{"compound": "tetragonal SrTiO3", "space_group": "I4/mcm", "system": "Ag on Ti's site, charge -1, spin 1, about C1 symmetry, nucleus: Ti with 6 O at 1.88 to 2.04 Å, 3.94 Å from the atom with the most spin", "method": "r2SCAN on HSE06 geometries", "remark": "hardly checked against measurements for such a metal; some of the distortion may be the host's own; in a test radical the isotropic part was over 25% off the all-electron value", "⁴⁷Ti isotropic hyperfine coupling constant [MHz]": -5.95, "dipolar hyperfine constant T for ⁴⁷Ti (A∥ = a_iso + 2T) [MHz]": -1.20}
{"compound": "m-O2Zr", "system": "Mg–Ti defect pair (Mg_Zr–Ti_Zr), charge -1, spin 1/2, about C1 symmetry, nucleus: Ti with 7 O at 1.78 to 2.51 Å, part of the defect, 4.22 Å from the atom with the most spin", "method": "hybrid DFT (HSE06)", "remark": "transition-metal guests' couplings missed their lab check; this charge is never the stable one", "⁴⁷Ti isotropic hyperfine coupling constant [MHz]": -0.02, "dipolar hyperfine constant T for ⁴⁷Ti (A∥ = a_iso + 2T) [MHz]": -0.05}
{"compound": "rutile O2Ti", "space_group": "P4_2/mnm, #136", "system": "Ga–vacancy defect pair (Ga_Ti–Va_O), charge 0, spin 1/2, about C1 symmetry, nucleus: Ti with 6 O at 2.00 to 2.02 Å, with the most spin", "method": "hybrid DFT (HSE06)", "remark": "hardly checked against measurements for such a metal; the defect's images may have set the spin's place; much of the isotropic part may be the PAW potential's error; the orbital term is left out, and may be large", "⁴⁷Ti isotropic hyperfine coupling constant [MHz]": 27.8}
{"compound": "HfO2", "space_group": "Pca2_1, #29", "system": "Ti–Y defect pair (Ti_Hf–Y_Hf), charge 0, spin 1/2, about C1 symmetry, nucleus: Ti with 7 O at 1.88 to 2.29 Å, part of the defect, 2.15 Å from the atom with the most spin", "method": "DD-PBE0 on HSE06 geometries", "remark": "transition-metal guests' couplings missed their lab check; a lower, rearranged state exists; much of the isotropic part may be the PAW potential's error; the electron may be partly the host's own; the orbital term is left out, and may be large", "⁴⁷Ti isotropic hyperfine coupling constant [MHz]": 3.37}
{"compound": "beta-N4Si3", "space_group": "P6_3/m, #176", "system": "P–Ti defect pair (P_Si–Ti_Si), charge 0, spin 1/2, about C1 symmetry, nucleus: Ti with 4 N at 1.91 to 1.98 Å, part of the defect and with the most spin", "method": "PBEsol on HSE06 geometries", "remark": "transition-metal guests' couplings missed their lab check; much of the isotropic part may be the PAW potential's error; the orbital term is left out, and may be large", "⁴⁷Ti isotropic hyperfine coupling constant [MHz]": 20.1}
{"compound": "zircon-type HfO4Si", "system": "Ti–vacancy defect pair (Ti_Hf–Va_Hf), charge -1, spin 1/2, about C1 symmetry, nucleus: Ti with 7 O at 1.81 to 2.15 Å, part of the defect, 4.0 Å from the atom with the most spin", "method": "hybrid DFT (HSE06)", "remark": "transition-metal guests' couplings missed their lab check; this charge is never the stable one", "⁴⁷Ti isotropic hyperfine coupling constant [MHz]": -0.01, "dipolar hyperfine constant T for ⁴⁷Ti (A∥ = a_iso + 2T) [MHz]": -0.06}
{"compound": "B1 MgO", "system": "Ti–H defect pair (Ti_Mg–H_i), charge -1, spin 1, about C3v symmetry, nucleus: Ti with 1 H at 1.69 Å and 6 O at 2.23 to 2.25 Å, part of the defect and with the most spin", "method": "hybrid DFT (HSE06)", "remark": "transition-metal guests' couplings missed their lab check; much of the isotropic part may be the PAW potential's error; the orbital term is left out, and may be large", "⁴⁷Ti isotropic hyperfine coupling constant [MHz]": 39.7}
{"compound": "cubic O3Y2", "space_group": "Ia-3, #206", "system": "Ti substitutional on Y, charge 0, spin 1/2, on the Y site with 6 O at a mean 2.28 Å, about S6 symmetry, nucleus: Ti with 6 O at 2.14 to 2.16 Å, part of the defect and with the most spin", "method": "r2SCAN on HSE06 geometries", "remark": "transition-metal guests' couplings missed their lab check; much of the isotropic part may be the PAW potential's error; the orbital term is left out, and may be large; in a test radical the isotropic part was over 25% off the all-electron value", "⁴⁷Ti isotropic hyperfine coupling constant [MHz]": 7.45}
{"compound": "beta-Ga2O3", "space_group": "C2/m", "system": "Ti on Ga's site next to interstitial H, charge +1, spin 1/2, on the Ga site with 6 O at a mean 2.00 Å, about C1 symmetry, nucleus: Ti with 6 O at 1.95 to 2.21 Å, part of the defect and with the most spin", "method": "PBEsol on HSE06 geometries", "remark": "transition-metal guests' couplings missed their lab check; much of the isotropic part may be the PAW potential's error; the orbital term is left out, and may be large", "⁴⁷Ti isotropic hyperfine coupling constant [MHz]": 27.7}
{"compound": "ordered Hf0.5Zr0.5O2", "space_group": "Pc, #7", "system": "F–Ti defect pair (F_O–Ti_Hf), polar orthorhombic phase, Hf and Zr in alternate (001) planes, charge 0, spin 1/2, on the O site with 2 Hf and 1 Zr at a mean 2.11 Å, about C1 symmetry, nucleus: Ti with 6 O at 2.02 to 2.43 Å and 1 F at 2.15 Å, part of the defect and with the most spin", "method": "DD-PBE0 on HSE06 geometries", "remark": "transition-metal guests' couplings missed their lab check; much of the isotropic part may be the PAW potential's error; the orbital term is left out, and may be large", "⁴⁷Ti isotropic hyperfine coupling constant [MHz]": 45.2}